Computed values

According to r²SCAN ΔSCF, an O atom (neighbours Ga at 2.03 Å (which has 5 O), In at 2.04 Å (4 O), In at 2.22 Å (6 O); 2.34 Å from the defect) at an O vacancy (charge +2; the missing O was bonded to 2 In and 1 Ga; nearest metals In at 2.3 Å, In at 2.5 Å, Ga at 3.0 Å, In at 3.2 Å and Ga at 3.4 Å) in amorphous form of InGaZnO4 (remark: not checked against measurements; a learned potential made the glass; without the cell's charged background, about 0.2 eV higher per unit of positive charge) has an oxygen 1s core-level binding energy minus its mean value in the film without defects of 0.28 eV.

According to LAK ΔSCF on r²SCAN geometries, an O atom (neighbours Zn at 1.93 Å (which has 4 O), Zn at 1.97 Å (3 O), In at 2.21 Å (5 O), In at 2.49 Å (5 O); 2.77 Å from the defect) at an O vacancy holding one H (charge -1; as H on metal; the missing O was bonded to 2 In and 1 Zn; nearest metals In at 1.6 Å, In at 1.8 Å, Zn at 2.3 Å, In at 3.2 Å and In at 3.3 Å) in amorphous In-Zn oxide (In:Zn = 1:1) (remark: not checked against measurements; a learned potential made the glass; the structure isn't a minimum in HSE06; it may ionize in a larger cell; metals trap two of the electrons, and in HSE06 such forms are almost never as stable as charge +1; without the cell's charged background, about 0.2 eV higher per unit of positive charge) has an oxygen 1s core-level binding energy minus its mean value in the film without defects of 0.06 eV.

According to LAK ΔSCF on r²SCAN geometries, an O atom (neighbours Zn at 1.95 Å (which has 5 O), In at 2.04 Å (5 O), In at 2.12 Å (6 O); 2.78 Å from the defect) at an O vacancy (charge 0; the missing O was bonded to 4 In; nearest metals In at 2.2 Å, In at 2.2 Å, In at 2.4 Å, In at 2.4 Å and In at 3.1 Å) in amorphous oxide with a metal composition of In:Ga:Zn = 4:2:3 (remark: not checked against measurements; a learned potential made the glass) has an oxygen 1s core-level binding energy minus its mean value in the film without defects of -0.90 eV.

According to RPBE ΔSCF on r²SCAN+rVV10 geometries, an O atom (bonded to 2 Al and 2 Ru of the surface) of reacted NO (split into N (on Al and Ru) and O (on Al and Ru)) on bare (110) face of RuAl (coverage 1.00 per nm²) (remark: not checked against measurements; other products may be lower) has an O 1s binding energy shift relative to O bonded to 2 H in gas-phase H2O, with the work function of the adsorbate-free surface added of -5.71 eV.

At the PBEsol ΔSCF on r²SCAN+rVV10 geometries level, an O atom (in O4Ru; bonded to Ru, and to Si of the surface) of reacted RuO4 (turned into CH3O4Ru (with CH3 from the slab, on Si)) on amorphous SiO2 with a surface Si-CH3 density of 4.1 nm⁻² (coverage 0.69 per nm²) (remark: not checked against measurements; one small patch, and a learned potential made the glass; other products may be lower) shows an O 1s BE shift (reference: O attached to Ru in RuO4 vapor) of -2.34 eV.

According to PBEsol ΔSCF on HSE06 geometries, an O atom (bonded to 2 Si at 1.62 to 1.64 Å with an angle of 145°; 4.3 Å from the defect's centre; 0.9 Å into the amorphous SiO2 from the interface) at an O vacancy (charge 0; 0.9 Å into the Si from the interface) in a stack of model structure 2 for the SiO2-on-Si(001) system (remark: atoms' shifts narrowly missed their lab check; one small model of the interface) has an O 1s chemical shift from the average binding energy in the bulk-like region of the amorphous SiO2 in the absence of the defect of -0.48 eV, an initial-state contribution to the O 1s core-level shift relative to the mean line position inside defect-free amorphous SiO2 of 0.20 eV and a final-state term in ΔE_B(O 1s), taking the interior mean of the defect-free amorphous SiO2 as zero of -0.68 eV.

At the r²SCAN ΔSCF on HSE06 geometries level, an O atom (bonded to 3 Hf at 2.05 to 2.19 Å; 5.4 Å from the defect's centre; 4.1 Å into the amorphous HfO2 from the interface) at an O vacancy with added 2 F (charge 0; 0.8 Å into the amorphous HfO2 from the interface) in a stack of amorphous HfO2 on amorphous InGaZnO4 (remark: atoms' shifts narrowly missed their lab check; one small model of the interface; includes a wider rearrangement of the stack; atoms move off their sites) shows a ΔE_B(O 1s) relative to the same atom in the defect-free system of -0.19 eV.

At the HSE06 ΔSCF on r²SCAN geometries level, an O atom (neighbours Zn at 1.99 Å (which has 5 O), In at 2.06 Å (5 O), In at 2.19 Å (6 O); 2.74 Å from the defect) at interstitial H (charge -1; as H on metal; nearest metals Ga at 1.6 Å, In at 2.2 Å, Zn at 3.2 Å, Zn at 3.3 Å and Zn at 3.3 Å) in amorphous oxide with a metal composition of In:Ga:Zn = 3:1:2 (remark: not checked against measurements; a learned potential made the glass; usually not the lowest form at this charge; without the cell's charged background, about 0.2 eV higher per unit of positive charge) shows an oxygen 1s core-level binding energy minus its mean value in the film without defects of -0.80 eV.

At the r²SCAN ΔSCF level, an O atom (neighbours Ga at 1.82 Å (which has 4 O), Ga at 1.87 Å (5 O), Ga at 1.94 Å (5 O); 3.14 Å from the defect) at an O vacancy (charge +2; the missing O was bonded to 3 Ga; nearest metals Ga at 1.8 Å, Ga at 2.2 Å, Ga at 2.4 Å, Ga at 2.4 Å and Ga at 3.2 Å) in amorphous form of Ga2O3 (remark: not checked against measurements; a learned potential made the glass; includes a lasting rearrangement of the glass; without the cell's charged background, about 0.2 eV higher per unit of positive charge) shows an oxygen 1s core-level binding energy minus its mean value in the film without defects of 0.32 eV.

According to PBEsol ΔSCF on r²SCAN+rVV10 geometries, an O atom (in C2F3O2; bonded to C, and to Al of the surface) of the adsorbed product of the step OH* + CF3COOH → O2CCF3* + H2O on hydroxylated α-Al2O3 (0001) facet with bridge-bonded OH at a surface concentration of 15.3/nm² (coverage 0.73 per nm²) (remark: not checked against measurements; the product may have lower forms) has an O 1s BE shift (reference: O attached to C in CF3COOH vapor) of -2.69 eV.

At the LAK ΔSCF on r²SCAN geometries level, an O atom (bonded to 2 Hf at 1.95 to 1.97 Å with an angle of 108°; 2.7 Å from the defect's centre; 4.3 Å into the monoclinic HfO2(010) from the electrode's outer plane) at interstitial O (2.1 Å into the monoclinic HfO2(010) from the electrode's outer plane) in a stack of monoclinic HfO2(010) between TiN(001) electrodes (remark: atoms' shifts narrowly missed their lab check; one small model of the interface; the stack has a lower, rebuilt form; includes a wider rearrangement of the stack; atoms move off their sites) shows a ΔE_B(O 1s) relative to the same atom in the defect-free system of -0.70 eV.

According to r²SCAN ΔSCF on HSE06 geometries, an O atom (bonded to 1 H at 0.97 Å and 1 Si at 1.60 Å with an angle of 125°; bonded to the added H; 1.2 Å into the amorphous SiO2 from the interface at the C face (000-1) of 4H-SiC) at interstitial H (charge 0; spin moment 1 μB; 1.0 Å into the amorphous SiO2 from the interface at the C face (000-1) of 4H-SiC) in a stack of nitrided SiO2 on the (0001) and (000-1) faces of 4H-SiC (remark: atoms' shifts narrowly missed their lab check; one small model of the interface; the mean of any spin-split line; the H stays a proton, with its electrons on the stack's own atoms) has an O 1s chemical shift from the average binding energy in the bulk-like region of the amorphous SiO2 in the absence of the defect of -0.32 eV.

According to r²SCAN ΔSCF on HSE06 geometries, an O atom (bonded to 1 Si at 1.66 Å and 1 Hf at 1.98 Å with an angle of 104°; 2.1 Å from the defect's centre; 0.7 Å into the amorphous SiO2 from the interface) at interstitial H (charge -1; 2.3 Å into the amorphous SiO2 from the interface) in a stack of monoclinic-phase (001) HfO2 on top of a-SiO2 (remark: atoms' shifts narrowly missed their lab check; one small model of the interface; includes a wider rearrangement of the stack; atoms move off their sites) has a ΔE_B(O 1s) relative to the same atom in the defect-free system of -2.89 eV.

At the HSE06 ΔSCF on r²SCAN geometries level, O in an interstitial position complexed with substitutional Te (O_{i}–Te_{Si}) in diamond cubic silicon [Fd-3m] (charge +2, atom: O with 2 Si at 1.60 to 1.63 Å, part of the defect) (remark: such values missed their lab check; one k-point can split like atoms by about 0.3 eV) shows an O 1s XPS chemical shift vs. interstitial O (q = 0) of 0.95 eV.

According to PBEsol ΔSCF on HSE06 geometries, an O atom (bonded to 2 Al at 1.70 to 1.73 Å with an angle of 133°; 1.5 Å from the defect's centre; 4.9 Å into the amorphous Al2O3 from the interface at the Ga face (0001) of Al0.25Ga0.75N) at an O vacancy (charge +1; spin moment 1 μB; 4.8 Å into the amorphous Al2O3 from the interface at the Ga face (0001) of Al0.25Ga0.75N) in a stack of Al2O3 on Al0.25Ga0.75N(0001) (remark: atoms' shifts narrowly missed their lab check; one small model of the interface; the glass has partly ordered; the mean of any spin-split line; atoms move off their sites) has a ΔE_B(O 1s) relative to the same atom in the defect-free system of 0.66 eV.

At the r²SCAN ΔSCF level, an O atom (bonded to 2 Si at 1.62 Å with an angle of 128°; 4.3 Å into the amorphous SiO2 from the electrode's outer plane) in a stack of amorphous HfO2 and amorphous SiO2 between TiN(001) electrodes with 1.7 more O per nm² (remark: atoms' shifts narrowly missed their lab check; one small model of the interface; the shift's zero is unsure by a few tenths of an eV; includes this model's interface dipole) shows an O 1s XPS chemical shift referenced to the average binding energy of amorphous HfO2 sites 3 to 5.5 Å from the metal of 1.19 eV.

At the r²SCAN ΔSCF level, an O atom (neighbours Zn at 1.97 Å (which has 5 O), In at 2.04 Å (6 O), In at 2.15 Å (5 O), Zn at 2.41 Å (5 O)) in amorphous oxide with a metal composition of In:Ga:Zn = 5:1:6 (defect-free, quenched sample 4) (remark: not checked against measurements; a learned potential made the glass) shows an oxygen 1s core-level binding energy minus its mean value in the film without defects of -0.02 eV.

At the PBEsol ΔSCF on r²SCAN geometries level, an O vacancy defect (VO) in monoclinic zirconium dioxide (charge +2, on the O site with 3 Zr at 2.05 to 2.16 Å, atom: O with 4 Zr at 2.10 to 2.39 Å, 2.2 Å from the defect) (remark: such values missed their lab check) shows an O 1s binding energy shift with respect to the corresponding site in the pristine bulk of 0.71 eV and an O 1s core-level binding energy shift relative to the average over O sites in the perfect crystal of 0.94 eV.

According to RPBE ΔSCF on r²SCAN+rVV10 geometries, an O atom (bonded to H and C; donating an H bond to N) of intact adsorbed HCOOH on bare (100) face of TiN (coverage 0.86 per nm²) (remark: not checked against measurements; at best metastable, as a reacted form is lower) has an O 1s BE shift (adsorbate-free surface WF added, ref. O bound to H and C in HCOOH gas) of -4.74 eV.

According to HSE06 ΔSCF, an O atom (bonded to 3 Al at 1.77 to 2.01 Å; 4.1 Å from the defect's centre; 4.1 Å into the amorphous Al2O3 from the interface) at an O vacancy (charge +2; 5.2 Å into the amorphous Al2O3 from the interface) in a stack of amorphous InGa3Zn2O8 with an amorphous Al2O3 overlayer (remark: atoms' shifts narrowly missed their lab check; one small model of the interface; includes this model's interface dipole) has an O 1s chemical shift from the average binding energy in the bulk-like region of the amorphous InGa3Zn2O8 in the absence of the defect of 0.64 eV.

According to HSE06 ΔSCF on r²SCAN+rVV10 geometries, an O atom (in C2H3O2; bonded to C, and to In of the surface; one of 2 alike) of reacted acetic acid (split into C2H3O2 (on In) and H (on O)) on bare (111) slab of bixbyite-phase In2O3 (coverage 0.56 per nm²) (remark: not checked against measurements; other products may be lower) has an O 1s BE shift (reference: O attached to C in AcOH vapor) of -1.19 eV.

At the r²SCAN ΔSCF level, an O atom (neighbours Ga at 1.85 Å (which has 3 O), Zn at 2.03 Å (5 O), In at 2.26 Å (6 O), In at 2.33 Å (5 O); 2.81 Å from the defect) at an O vacancy holding one H (charge +1; as H on metal; the missing O was bonded to 2 In, 1 Ga and 1 Zn; nearest metals Ga at 1.9 Å, In at 2.4 Å, In at 2.5 Å, Zn at 2.6 Å and In at 3.4 Å) in amorphous In-Ga-Zn oxide (In:Ga:Zn = 3:1:1) (remark: not checked against measurements; a learned potential made the glass; without the cell's charged background, about 0.2 eV higher per unit of positive charge) shows an oxygen 1s core-level binding energy minus its mean value in the film without defects of 0.11 eV.

According to PBEsol ΔSCF on r²SCAN geometries, a Ti vacancy defect (VTi) in rutile (titania) (charge -4, atom: O with 2 Ti at 1.82 Å, 2.1 Å from the defect) (remark: such values missed their lab check) has an O 1s core-level binding energy shift from the defect-free crystal of -0.14 eV.

According to r²SCAN ΔSCF, H in an interstitial position (H_{i}) in ordered Hf0.5Zr0.5O2 [Pc] (polar orthorhombic phase, Hf and Zr in alternate (001) planes, charge +1, atom: O with 1 H at 0.98 Å, 2 Hf at 2.16 to 2.26 Å and 1 Zr at 2.35 Å, 1.0 Å from the defect) (remark: such values missed their lab check) has an O 1s binding energy shift with respect to the corresponding site in the pristine bulk of 2.56 eV, an O 1s core-level binding energy shift relative to the average over O sites in the perfect crystal of 2.34 eV, an initial-state contribution to the O 1s core-level shift relative to the same site in the perfect crystal of 1.85 eV and a final-state contribution to the O 1s core-level shift relative to the same site in the perfect crystal of 0.71 eV.